DFT results

Q: What does r²SCAN give for Co₃MnTaSc in R3m, #160?
A: The density is 9.36 g/cm³, the energy above competing phases is 134 meV/atom, the cohesive energy is 5.03 eV/atom and the states at Fermi level is 0.68 per eV per atom.

Q: What does r2SCAN+U give for Ni₁₅Mg₈CuO₂₄ in Cmm2, #35?
A: The density is 5.73 g/cm³ and the energy above competing phases is 15 meV/atom.

Q: What does r2SCAN+rVV10 give for Tm₁₁Sb₂Te₂₀ in P2/m, #10?
A: The density is 7.01 g/cm³, the energy above competing phases is 27 meV/atom and the states at Fermi level is 0.25 per eV per atom.

Task: estimate the r²SCAN result for Al2Te3 in Cmc21.
Answer: density 4.42 g/cm³, energy above competing phases 23 meV/atom and cohesive energy 3.34 eV/atom
Experimentally, Al2Te3 (disordered-vacancy wurtzite type, P63mc) has a density of 4.54 g/cm³. Experimentally, Al2Te3 (phase not stated) has a cohesive energy of 3.36 eV per atom (heats of formation).

Q: What does r2SCAN+rVV10 give for HfSr₂Te₄ in Pbam, #55?
A: The density is 5.92 g/cm³, the energy above competing phases is 86 meV/atom and the cohesive energy is 4.44 eV/atom.

Task: estimate the r²SCAN result for Al₂IrBa in Cmcm, #63.
Answer: density 6.64 g/cm³, energy above competing phases -14 meV/atom, cohesive energy 4.77 eV/atom and states at Fermi level 0.40 per eV per atom

Q: What does r²SCAN give for Ni₂MgO₃ in Fm3̄m, #225?
A: The density is 5.77 g/cm³, the energy above competing phases is 7 meV/atom and the cohesive energy is 5.04 eV/atom.

Task: estimate the r2SCAN+rVV10 result for UNF₃ in P2₁2₁2₁, #19 (treated as non-magnetic).
Answer: density 7.87 g/cm³ and cohesive energy 5.58 eV/atom

Q: What does r²SCAN give for Hf₄Mg₂LiB₁₂H in R3m, #160?
A: The density is 7.53 g/cm³, the energy above competing phases is 29 meV/atom, the cohesive energy is 6.07 eV/atom and the states at Fermi level is 0.09 per eV per atom.

Q: What does r²SCAN give for TaTiGdO₆ in Pna2₁, #33?
A: The density is 7.47 g/cm³, the energy above competing phases is -12 meV/atom and the cohesive energy is 7.21 eV/atom.

Task: estimate the r²SCAN result for Be₂Sc in P6/mmm, #191.
Answer: density 2.53 g/cm³, cohesive energy 3.93 eV/atom and states at Fermi level 0.479 per eV per atom

Task: estimate the r2SCAN+rVV10 result for Bi₂CuSr₇ in Cmc2₁, #36.
Answer: density 4.47 g/cm³, energy above competing phases 69 meV/atom, cohesive energy 2.81 eV/atom and states at Fermi level 0.15 per eV per atom

Task: estimate the r²SCAN result for Ga₄Co₃ in I4̄m2, #119.
Answer: density 8.60 g/cm³, energy above competing phases 47 meV/atom, cohesive energy 3.80 eV/atom and states at Fermi level 0.31 per eV per atom

Q: What does r²SCAN give for Ru₂CaB₂ in Fddd, #70?
A: The density is 6.06 g/cm³, the energy above competing phases is 17 meV/atom, the cohesive energy is 5.80 eV/atom and the states at Fermi level is 0.51 per eV per atom.

Task: estimate the PBEsol result for Zr2Hg3 in I4/mmm.
Answer: density 12.67 g/cm³, energy above competing phases 5 meV/atom and states at Fermi level 0.79 per eV per atom

Task: estimate the r²SCAN result for Mo₄BaNa₃O₁₂ in Im3̄, #204.
Answer: density 5.47 g/cm³, energy above competing phases 24 meV/atom, cohesive energy 5.39 eV/atom and states at Fermi level 0.25 per eV per atom

Q: What does r2SCAN+rVV10 give for In₃KTe₅ in P2₁3, #198?
A: The density is 5.25 g/cm³, the energy above competing phases is 30 meV/atom and the cohesive energy is 2.97 eV/atom.

Q: What does r²SCAN give for V₂Cr₂Tl₃RbCl₁₂ in Pm, #6?
A: The density is 4.29 g/cm³, the energy above competing phases is 7 meV/atom and the cohesive energy is 3.49 eV/atom.

Task: estimate the r2SCAN+rVV10 result for In₇GdSe₂₀ in P1, #1.
Answer: density 5.26 g/cm³, energy above competing phases 74 meV/atom and cohesive energy 3.29 eV/atom

Q: What does r2SCAN+rVV10 give for Tb₄As₂Se₃ in Cm, #8?
A: The density is 7.00 g/cm³ and the energy above competing phases is 26 meV/atom.

Task: estimate the r²SCAN result for AuHf8C4PBr7 in Cm.
Answer: density 8.41 g/cm³, energy above competing phases 136 meV/atom, cohesive energy 5.82 eV/atom and states at Fermi level 0.14 per eV per atom

Q: What does r²SCAN give for Ca₃O₅C in I4/mcm, #140?
A: The density is 3.57 g/cm³, the energy above competing phases is 98 meV/atom and the cohesive energy is 5.80 eV/atom.

Task: estimate the r²SCAN result for ZnLaSrSbO₆ in Pc, #7.
Answer: density 6.60 g/cm³, energy above competing phases -2 meV/atom and cohesive energy 5.24 eV/atom

Q: What does r2SCAN+rVV10 give for Sn₂LiTe₃ in R3̄m, #166?
A: The density is 5.85 g/cm³, the energy above competing phases is 47 meV/atom, the cohesive energy is 3.12 eV/atom and the states at Fermi level is 0.46 per eV per atom.